HSE06 predicts that a B–Cl defect pair (B(C)–Cl(C)) in 4H-silicon carbide (4H polytype, charge -1, spin 1/2, on the hexagonal site of C and the quasi-cubic site of C, about C1 symmetry, nucleus: Si with 3 C at 1.83 to 1.84 Å, 1 Cl at 2.45 Å and 3 Si at 2.64 to 2.65 Å, with the most spin) (remark: the isotropic part lacks core polarization) has an A_iso(²⁹Si) of -137 MHz and a ²⁹Si anisotropic hyperfine parameter b (with A∥ = a + 2b) of -44.8 MHz.

DD-PBE0 on HSE06 geometries gives Ag on Si's site in diamond cubic Si [Fd-3m] (charge +1, spin 1, about Cs symmetry, nucleus: Si with 4 Si at 2.35 to 2.36 Å, 6.79 Å from the atom with the most spin, mean of 5 alike) (remark: the ground state is unsure; the isotropic part lacks core polarization) an A_iso(²⁹Si) of -7.85 MHz and a ²⁹Si anisotropic hyperfine parameter b (with A∥ = a + 2b) of -2.20 MHz.